Relaxed structures from a DFT study of Sn on Cd's site at the Te core of the 30° Shockley partial in CdTe (F-43m)

They can include metastable forms and reference structures, such as a clean host or a free molecule. Learned potentials proposed many of the starting structures, and made any amorphous part.

The defect in the perfect supercell (Cd287SnTe288, charge +2), relaxed in r2SCAN:
576
Lattice="24.0947 -22.7167 0 24.0947 22.7167 0 0 0 18.5481" pbc="T T T"
Te 24.093 -19.874 0
Cd 26.773 -18.931 0
Te 18.74 -16.09 0
Te 26.77 -16.091 -0.001
Cd 29.444 -15.152 0.001
Cd 21.417 -15.141 0
Te 13.387 -12.305 0
Te 21.417 -12.304 0
Te 29.447 -12.307 -0.001
Cd 16.063 -11.356 0
Cd 24.09 -11.357 0
Cd 32.114 -11.376 0.015
Te 16.063 -8.518 0
Te 24.095 -8.518 0
Cd 10.71 -7.575 0
Cd 18.739 -7.572 0
Cd 26.765 -7.571 0.002
Te 10.708 -4.735 0
Te 18.739 -4.733 0
Te 26.764 -4.734 0.001
Te 42.849 -4.715 0.025
Cd 5.361 -3.788 0
Cd 13.386 -3.791 0
Cd 21.413 -3.786 0.001
Cd 29.428 -3.776 0.008
Te 5.353 -0.949 0
Te 13.385 -0.949 0
Te 21.416 -0.945 0.001
Te 29.443 -0.944 0.002
Te 45.512 -0.938 0.001
Cd 0.01 0.008 -0.001
Cd 8.032 -0.007 0
Cd 16.062 -0.009 0
Cd 24.091 -0.003 0.002
Cd 32.109 0.014 0.008
Cd 40.168 0.014 0.015
Te 8.027 2.836 0
Te 16.064 2.837 0.001
Te 24.096 2.837 0.002
Te 32.126 2.844 0.001
Te 40.159 2.839 -0.001
Cd 10.703 3.77 0
Cd 18.741 3.773 0.003
Cd 26.772 3.783 0.002
Cd 34.802 3.79 0.002
Cd 42.839 3.794 0.001
Te 10.7 6.62 0.001
Te 18.745 6.623 0.006
Te 26.776 6.623 0.002
Te 34.806 6.623 0
Cd 13.379 7.522 0.005
Cd 21.432 7.549 0.002
Cd 29.454 7.571 0.001
Cd 37.482 7.576 0
Te 13.371 10.391 0.024
Te 21.435 10.398 0.007
Te 29.453 10.41 0.002
Cd 24.12 11.35 0.002
Cd 32.132 11.356 0.001
Te 24.097 14.191 0.007
Te 32.125 14.195 0.001
Cd 26.784 15.144 0.003
Te 26.773 17.981 0
Cd 21.461 18.952 0.006
Cd 34.772 -7.525 0.098
Cd 37.423 -3.774 0.098
Cd 22.762 -18.922 2.32
Te 22.756 -16.087 2.318
Te 30.778 -16.099 2.32
Cd 17.403 -15.139 2.318
Cd 25.432 -15.143 2.319
Te 17.402 -12.303 2.318
Te 25.432 -12.304 2.317
Te 33.449 -12.322 2.327
Cd 12.05 -11.358 2.319
Cd 20.078 -11.356 2.318
Cd 28.103 -11.361 2.32
Te 12.046 -8.52 2.319
Te 20.079 -8.518 2.318
Te 28.121 -8.521 2.312
Te 36.132 -8.548 2.34
Cd 14.724 -7.573 2.319
Cd 22.753 -7.571 2.319
Cd 30.79 -7.574 2.316
Te 6.693 -4.737 2.318
Te 14.723 -4.734 2.319
Te 22.753 -4.731 2.32
Te 30.783 -4.737 2.316
Te 38.841 -4.717 2.34
Cd 9.372 -3.791 2.318
Cd 17.4 -3.79 2.319
Cd 25.424 -3.785 2.322
Cd 33.437 -3.767 2.345
Te 1.336 -0.949 2.318
Te 9.369 -0.95 2.318
Te 17.401 -0.948 2.319
Te 25.432 -0.947 2.321
Te 33.468 -0.941 2.316
Te 41.505 -0.929 2.327
Cd 4.018 -0.004 2.318
Cd 12.046 -0.008 2.318
Cd 20.077 -0.004 2.321
Cd 28.103 0.003 2.324
Cd 36.144 -0.003 2.316
Cd 44.192 0.019 2.325
Te 4.011 2.835 2.318
Te 12.046 2.837 2.318
Te 20.08 2.84 2.322
Te 28.111 2.839 2.321
Te 36.149 2.829 2.312
Te 44.176 2.849 2.32
Cd 6.688 3.774 2.32
Cd 14.724 3.769 2.32
Cd 22.759 3.777 2.321
Cd 30.785 3.79 2.322
Cd 38.82 3.794 2.32
Te 14.727 6.62 2.323
Te 22.762 6.62 2.324
Te 30.79 6.626 2.32
Te 38.821 6.626 2.317
Cd 9.357 7.545 2.325
Cd 17.399 7.569 2.315
Cd 25.442 7.565 2.321
Cd 33.468 7.572 2.32
Te 17.398 10.434 2.314
Te 25.439 10.407 2.323
Te 33.467 10.409 2.32
Cd 20.098 11.342 2.315
Cd 28.121 11.355 2.321
Te 20.053 14.19 2.314
Te 28.11 14.194 2.321
Cd 22.755 15.144 2.314
Cd 30.793 15.141 2.32
Te 22.759 17.98 2.323
Cd 25.447 18.932 2.32
Cd 38.75 -7.526 2.396
Cd 41.524 -3.748 2.355
Cd 12.019 11.316 2.354
Te 24.095 -19.875 4.637
Cd 26.773 -18.932 4.638
Te 18.742 -16.084 4.637
Te 26.767 -16.093 4.637
Cd 29.441 -15.153 4.639
Cd 21.419 -15.138 4.637
Te 13.388 -12.305 4.637
Te 21.418 -12.301 4.637
Te 29.44 -12.311 4.638
Cd 16.064 -11.355 4.637
Cd 24.092 -11.356 4.636
Cd 32.106 -11.368 4.647
Te 16.064 -8.518 4.637
Te 24.1 -8.517 4.635
Te 32.122 -8.527 4.637
Cd 10.709 -7.576 4.638
Cd 18.741 -7.572 4.638
Cd 26.773 -7.573 4.633
Te 10.707 -4.736 4.637
Te 18.739 -4.732 4.638
Te 26.771 -4.735 4.636
Te 34.806 -4.735 4.638
Te 42.85 -4.727 4.648
Cd 5.36 -3.791 4.637
Cd 13.385 -3.791 4.637
Cd 21.413 -3.785 4.639
Cd 29.439 -3.785 4.64
Te 5.352 -0.951 4.636
Te 13.384 -0.949 4.636
Te 21.416 -0.944 4.64
Te 29.453 -0.95 4.636
Te 37.486 -0.941 4.637
Te 45.519 -0.94 4.64
Cd 0.012 0.007 4.638
Cd 8.031 -0.01 4.637
Cd 16.061 -0.009 4.637
Cd 24.092 -0.002 4.64
Cd 32.122 0.007 4.64
Cd 40.16 0.022 4.647
Te 8.027 2.832 4.637
Te 16.064 2.836 4.637
Te 24.097 2.838 4.64
Te 32.13 2.839 4.636
Te 40.161 2.85 4.638
Cd 10.704 3.767 4.638
Cd 18.738 3.785 4.635
Cd 26.773 3.784 4.64
Cd 34.807 3.784 4.633
Cd 42.84 3.799 4.639
Te 10.703 6.613 4.64
Te 18.737 6.635 4.633
Te 26.775 6.623 4.64
Te 34.809 6.619 4.635
Cd 13.377 7.541 4.643
Cd 21.421 7.564 4.637
Cd 29.454 7.571 4.639
Cd 37.483 7.576 4.636
Te 13.383 10.393 4.648
Te 21.416 10.411 4.638
Te 29.452 10.409 4.64
Cd 16.05 11.341 4.647
Cd 24.102 11.355 4.637
Cd 32.132 11.355 4.639
Te 16.071 14.19 4.625
Te 24.082 14.195 4.632
Te 32.124 14.193 4.639
Cd 26.77 15.142 4.635
Cd 18.75 15.16 4.647
Te 26.772 17.98 4.637
Cd 21.441 18.946 4.643
Cd 34.78 -7.567 4.665
Cd 37.468 -3.767 4.665
Cd 22.761 -18.924 6.956
Te 22.754 -16.088 6.956
Te 30.781 -16.099 6.956
Cd 17.404 -15.136 6.956
Cd 25.43 -15.144 6.956
Te 17.404 -12.3 6.956
Te 25.428 -12.306 6.956
Te 33.456 -12.317 6.956
Cd 12.05 -11.359 6.956
Cd 20.08 -11.354 6.956
Cd 28.099 -11.362 6.956
Te 12.047 -8.521 6.956
Te 20.084 -8.516 6.956
Te 28.108 -8.523 6.956
Te 36.15 -8.531 6.956
Cd 14.725 -7.573 6.956
Cd 22.76 -7.571 6.956
Cd 30.773 -7.572 6.956
Cd 38.817 -7.572 6.956
Te 6.691 -4.738 6.956
Te 14.723 -4.733 6.956
Te 22.756 -4.732 6.956
Te 30.788 -4.736 6.956
Te 38.832 -4.738 6.956
Cd 9.37 -3.793 6.956
Cd 17.399 -3.789 6.956
Cd 25.429 -3.788 6.956
Cd 33.453 -3.778 6.956
Cd 41.503 -3.763 6.956
Te 9.367 -0.953 6.956
Te 1.341 -0.947 6.956
Te 17.401 -0.947 6.956
Te 25.437 -0.949 6.956
Te 33.468 -0.947 6.956
Te 41.503 -0.936 6.956
Cd 4.022 -0.003 6.956
Cd 12.045 -0.013 6.956
Cd 20.075 0.003 6.956
Cd 28.11 -0.002 6.956
Cd 36.137 0.013 6.956
Cd 44.185 0.016 6.956
Te 4.013 2.836 6.956
Te 12.045 2.831 6.956
Te 20.075 2.848 6.956
Te 28.116 2.836 6.956
Te 36.147 2.842 6.956
Te 44.176 2.847 6.956
Cd 6.69 3.776 6.956
Cd 14.721 3.766 6.956
Cd 22.755 3.783 6.956
Cd 30.79 3.787 6.956
Cd 38.821 3.8 6.956
Te 14.725 6.614 6.956
Te 22.755 6.627 6.956
Te 30.793 6.623 6.956
Te 38.822 6.632 6.956
Cd 9.359 7.554 6.956
Cd 17.399 7.56 6.956
Cd 25.436 7.569 6.956
Cd 33.472 7.567 6.956
Te 17.401 10.411 6.956
Te 25.431 10.411 6.956
Te 33.469 10.405 6.956
Cd 12.027 11.342 6.956
Cd 20.083 11.353 6.956
Cd 28.114 11.357 6.956
Te 20.077 14.196 6.956
Te 28.1 14.195 6.956
Cd 22.765 15.147 6.956
Cd 30.784 15.139 6.956
Te 22.764 17.983 6.956
Cd 25.448 18.934 6.956
Cd 34.78 -7.567 9.246
Cd 37.467 -3.767 9.246
Te 24.095 -19.875 9.274
Cd 26.773 -18.932 9.274
Te 18.742 -16.084 9.274
Te 26.767 -16.093 9.274
Cd 29.441 -15.153 9.272
Cd 21.419 -15.138 9.274
Te 13.388 -12.305 9.275
Te 21.418 -12.301 9.275
Te 29.44 -12.311 9.274
Cd 16.064 -11.355 9.275
Cd 24.092 -11.356 9.275
Cd 32.106 -11.368 9.264
Te 16.064 -8.518 9.274
Te 24.1 -8.517 9.277
Te 32.122 -8.527 9.274
Cd 10.709 -7.576 9.273
Cd 18.741 -7.572 9.273
Cd 26.773 -7.573 9.278
Te 10.707 -4.736 9.274
Te 18.739 -4.732 9.274
Te 26.771 -4.735 9.275
Te 34.805 -4.735 9.273
Te 42.85 -4.727 9.263
Cd 5.36 -3.791 9.275
Cd 13.385 -3.791 9.274
Cd 21.413 -3.785 9.272
Cd 29.439 -3.785 9.271
Te 5.352 -0.951 9.275
Te 13.384 -0.949 9.275
Te 21.416 -0.944 9.272
Te 29.453 -0.95 9.275
Te 37.486 -0.941 9.274
Te 45.519 -0.94 9.272
Cd 0.012 0.007 9.273
Cd 8.031 -0.01 9.274
Cd 16.061 -0.009 9.274
Cd 24.092 -0.002 9.271
Cd 32.122 0.007 9.271
Cd 40.16 0.022 9.265
Te 8.027 2.832 9.274
Te 16.064 2.836 9.274
Te 24.096 2.838 9.271
Te 32.13 2.839 9.275
Te 40.161 2.85 9.274
Cd 10.704 3.767 9.274
Cd 18.738 3.785 9.276
Cd 26.773 3.784 9.271
Cd 34.807 3.784 9.278
Cd 42.84 3.799 9.273
Te 10.703 6.613 9.272
Te 18.737 6.635 9.279
Te 26.775 6.623 9.271
Te 34.809 6.619 9.277
Cd 13.377 7.541 9.269
Cd 21.421 7.564 9.275
Cd 29.454 7.571 9.272
Cd 37.483 7.576 9.275
Te 13.383 10.393 9.263
Te 21.416 10.411 9.274
Te 29.452 10.409 9.272
Cd 16.05 11.341 9.264
Cd 24.102 11.355 9.275
Cd 32.132 11.355 9.272
Te 16.071 14.19 9.287
Te 24.082 14.195 9.279
Te 32.124 14.193 9.272
Cd 26.77 15.142 9.277
Cd 18.75 15.16 9.264
Te 26.772 17.98 9.274
Cd 21.441 18.946 9.269
Cd 38.75 -7.526 11.516
Cd 22.762 -18.922 11.592
Te 22.756 -16.087 11.593
Te 30.778 -16.099 11.592
Cd 17.403 -15.139 11.593
Cd 25.432 -15.143 11.593
Te 17.402 -12.303 11.594
Te 25.432 -12.304 11.594
Te 33.449 -12.322 11.584
Cd 12.05 -11.358 11.593
Cd 20.078 -11.356 11.593
Cd 28.103 -11.361 11.591
Te 12.046 -8.52 11.592
Te 20.079 -8.518 11.593
Te 28.121 -8.521 11.599
Te 36.132 -8.548 11.572
Cd 14.724 -7.573 11.592
Cd 22.753 -7.571 11.592
Cd 30.79 -7.574 11.595
Te 6.693 -4.737 11.593
Te 14.723 -4.734 11.593
Te 22.753 -4.731 11.592
Te 30.782 -4.737 11.595
Te 38.841 -4.717 11.572
Cd 9.372 -3.791 11.593
Cd 17.4 -3.79 11.592
Cd 25.424 -3.785 11.59
Cd 33.437 -3.767 11.566
Cd 41.524 -3.748 11.557
Te 1.336 -0.949 11.594
Te 9.369 -0.95 11.594
Te 17.401 -0.948 11.593
Te 25.432 -0.947 11.591
Te 33.468 -0.941 11.595
Te 41.505 -0.929 11.584
Cd 4.018 -0.004 11.593
Cd 12.046 -0.008 11.593
Cd 20.077 -0.004 11.591
Cd 28.103 0.003 11.588
Cd 36.144 -0.002 11.595
Cd 44.192 0.019 11.586
Te 4.011 2.835 11.593
Te 12.046 2.837 11.594
Te 20.08 2.84 11.59
Te 28.111 2.839 11.591
Te 36.149 2.829 11.599
Te 44.176 2.849 11.592
Cd 6.688 3.774 11.592
Cd 14.724 3.769 11.592
Cd 22.759 3.777 11.59
Cd 30.785 3.79 11.59
Cd 38.821 3.794 11.592
Te 14.727 6.62 11.588
Te 22.762 6.62 11.588
Te 30.79 6.626 11.591
Te 38.821 6.626 11.594
Cd 9.357 7.545 11.586
Cd 17.399 7.569 11.597
Cd 25.442 7.565 11.59
Cd 33.468 7.572 11.592
Te 17.398 10.434 11.597
Te 25.439 10.407 11.588
Te 33.467 10.409 11.592
Cd 12.019 11.316 11.557
Cd 20.098 11.342 11.597
Cd 28.121 11.355 11.591
Te 20.053 14.19 11.598
Te 28.11 14.194 11.59
Cd 22.755 15.144 11.597
Cd 30.793 15.141 11.591
Te 22.759 17.98 11.588
Cd 25.447 18.932 11.592
Cd 34.772 -7.525 13.813
Cd 37.423 -3.774 13.813
Te 24.093 -19.874 13.912
Cd 26.773 -18.931 13.912
Te 18.74 -16.09 13.912
Te 26.77 -16.091 13.912
Cd 29.444 -15.152 13.91
Cd 21.417 -15.141 13.912
Te 13.387 -12.305 13.911
Te 21.417 -12.304 13.912
Te 29.447 -12.307 13.912
Cd 16.063 -11.356 13.911
Cd 24.09 -11.357 13.912
Cd 32.114 -11.375 13.897
Te 16.063 -8.518 13.911
Te 24.095 -8.518 13.912
Te 32.144 -8.528 13.93
Cd 10.71 -7.575 13.911
Cd 18.739 -7.572 13.911
Cd 26.765 -7.571 13.91
Te 10.708 -4.735 13.911
Te 18.739 -4.733 13.911
Te 26.764 -4.734 13.911
Te 34.777 -4.716 13.915
Te 42.849 -4.715 13.887
Cd 5.361 -3.788 13.911
Cd 13.386 -3.791 13.911
Cd 21.413 -3.786 13.911
Cd 29.428 -3.776 13.903
Te 37.493 -0.962 13.929
Te 5.353 -0.949 13.912
Te 13.385 -0.949 13.911
Te 21.416 -0.945 13.911
Te 29.443 -0.944 13.91
Te 45.512 -0.938 13.911
Cd 0.01 0.008 13.912
Cd 8.032 -0.007 13.912
Cd 16.062 -0.009 13.911
Cd 24.091 -0.003 13.909
Cd 32.109 0.014 13.904
Cd 40.168 0.014 13.897
Te 8.027 2.836 13.911
Te 16.064 2.837 13.911
Te 24.096 2.837 13.91
Te 32.126 2.844 13.911
Te 40.159 2.839 13.913
Cd 10.704 3.77 13.912
Cd 18.741 3.773 13.908
Cd 26.772 3.783 13.91
Cd 34.802 3.79 13.91
Cd 42.839 3.794 13.91
Te 10.7 6.62 13.911
Te 18.746 6.623 13.905
Te 26.776 6.623 13.91
Te 34.806 6.623 13.911
Cd 13.379 7.522 13.906
Cd 21.432 7.549 13.909
Cd 29.454 7.571 13.91
Cd 37.482 7.576 13.911
Te 13.372 10.391 13.887
Te 21.435 10.398 13.904
Te 29.453 10.41 13.91
Cd 16.05 11.244 13.935
Cd 24.12 11.35 13.91
Cd 32.132 11.356 13.911
Te 16.05 14.206 13.935
Te 24.097 14.191 13.905
Te 32.125 14.195 13.911
Cd 26.784 15.144 13.908
Cd 18.843 15.193 13.937
Te 26.773 17.981 13.911
Cd 21.461 18.952 13.906
Cd 22.753 -18.932 16.23
Te 22.752 -16.095 16.23
Te 30.791 -16.085 16.23
Cd 17.402 -15.139 16.23
Cd 25.428 -15.147 16.23
Te 17.401 -12.304 16.23
Te 25.431 -12.307 16.23
Te 33.469 -12.285 16.23
Cd 12.049 -11.358 16.23
Cd 20.077 -11.356 16.23
Cd 28.101 -11.362 16.23
Te 12.047 -8.52 16.23
Te 20.079 -8.518 16.23
Te 28.111 -8.521 16.23
Te 36.169 -8.512 16.23
Cd 14.724 -7.573 16.23
Cd 22.753 -7.571 16.23
Cd 30.768 -7.56 16.23
Sn 38.818 -7.572 16.23
Te 38.821 -4.762 16.23
Te 6.693 -4.736 16.23
Te 14.723 -4.734 16.23
Te 22.752 -4.732 16.23
Te 30.767 -4.729 16.23
Cd 9.372 -3.791 16.23
Cd 17.4 -3.789 16.23
Cd 25.423 -3.784 16.23
Cd 33.413 -3.752 16.23
Cd 41.613 -3.772 16.23
Te 41.477 -0.96 16.23
Te 1.34 -0.945 16.23
Te 9.368 -0.95 16.23
Te 17.401 -0.947 16.23
Te 25.43 -0.947 16.23
Te 33.454 -0.932 16.23
Cd 4.022 0.002 16.23
Cd 12.046 -0.01 16.23
Cd 20.077 -0.003 16.23
Cd 28.101 0.004 16.23
Cd 36.123 0.011 16.23
Cd 44.174 0 16.23
Te 4.017 2.842 16.23
Te 12.045 2.836 16.23
Te 20.079 2.841 16.23
Te 28.11 2.84 16.23
Te 36.145 2.837 16.23
Te 44.166 2.832 16.23
Cd 6.694 3.785 16.23
Cd 14.723 3.765 16.23
Cd 22.759 3.775 16.23
Cd 30.784 3.791 16.23
Cd 38.82 3.794 16.23
Te 14.725 6.619 16.23
Te 22.764 6.619 16.23
Te 30.79 6.626 16.23
Te 38.82 6.625 16.23
Cd 17.41 7.524 16.23
Cd 9.37 7.568 16.23
Cd 25.444 7.564 16.23
Cd 33.468 7.572 16.23
Te 17.433 10.393 16.23
Te 25.442 10.406 16.23
Te 33.467 10.409 16.23
Cd 12.07 11.242 16.23
Cd 20.13 11.319 16.23
Cd 28.124 11.356 16.23
Te 20.107 14.171 16.23
Te 28.109 14.195 16.23
Cd 30.791 15.141 16.23
Cd 22.804 15.15 16.23
Te 22.76 17.984 16.23
Cd 25.45 18.936 16.23
Te 32.144 -8.528 18.53
Te 34.777 -4.716 18.544
Te 37.493 -0.962 18.531
Cd 16.05 11.244 18.524
Te 16.05 14.206 18.525
Cd 18.843 15.193 18.523
